DFT results

We ran DFT-r2SCAN on GaInN5Y3 (space group No. 44) and found that its hole effective mass mh* harmonically averaged over directions is 0.479 m_0.
We ran TASK on Ag3NaSe4Zr (space group No. 215) and found that its hole effective mass mh* harmonically averaged over directions is 0.722 m_0.
When I6K3Y (space group No. 148) is calculated with DFT-PBEsol, the hole effective mass mh* harmonically averaged over directions is 0.814 m_0, the G_Hill is 3.62 GPa, the polycrystalline Young's modulus (Hill) is 9.76 GPa, the elastic stiffness constant C11 is 16.61 GPa, the elastic stiffness constant C12 is 9.56 GPa and the elastic stiffness constant C13 is 8.31 GPa.
When KO4Pd2Rb3 (space group No. 8) is calculated with r2SCAN+D3(BJ) (remark: doubtful), the hole effective mass mh* harmonically averaged over directions is 1.860 m_0.